Calculated properties

LDA on r2SCAN+rVV10 geometries predicts that a substrate-free ZrO$_{2}$ film with a thickness of 8 cation layers, cut parallel to the (101) plane of the polar Pca21 crystal (polar axis: c, substitution: O → NH, number per face per cell: 3, cell area: 37 Å², face labels: by as-cut polarization) (remark: not checked against measurements; the film left that phase as it relaxed, and what it became depends on the search) has a surface excess energy per unit area, averaged over the top and bottom surfaces and referenced to the crystal and free NH$_{3}$ and H$_{2}$O at 0 K of 2.992 J m⁻², an energy above the monoclinic bulk (space group P21/c), with NH$_{3}$ and H$_{2}$O referenced to the free molecules at 0 K of 905.7 meV per cation and an E$_{sub}$ per O replaced by NH (referenced to the clean slab, NH$_{3}$ consumed, H$_{2}$O formed, negative if favored) of 0.748 eV.
r2SCAN+rVV10 predicts that a substrate-free HfO$_{2}$ film with a thickness of 8 cation layers, cut parallel to the (011) plane of the polar Pca21 crystal (c-axis polarization, per 37 Å² cell: 2 extra F⁻ on the positive side, 2 F in place of O on the negative side) (remark: not checked against measurements; includes the effect of the field from its faces' net charge; it may have no barrier to the lower form; only metastable) has a surface excess energy per unit area, averaged over the top and bottom surfaces and referenced to the crystal and free HF and H$_{2}$O at 0 K of 0.958 J m⁻², an energy above the monoclinic bulk (space group P21/c), with HF and H$_{2}$O referenced to the free molecules at 0 K of 322.2 meV per cation and an excess energy over the most stable geometry identified for the same slab of 33 meV per cation.
r2SCAN+rVV10 gives a substrate-free Hf$_{0.5}$Zr$_{0.5}$O$_{2}$ film with a thickness of 5 cation layers, cut parallel to the (111) plane of the polar Pca21 crystal (polar axis along c, alternating Hf and Zr planes, 1 H$_{2}$O adsorbed per 45 Å² surface cell on each side) (remark: not checked against measurements; includes the effect of the field from its faces' net charge) a slab energy in excess of the bulk crystal and free H$_{2}$O at 0 K, divided by the total area of both surfaces of 1.055 J m⁻² and a total energy referenced to the bulk monoclinic (P21/c) crystal and isolated H$_{2}$O molecules at T = 0 K of 337.6 meV per cation.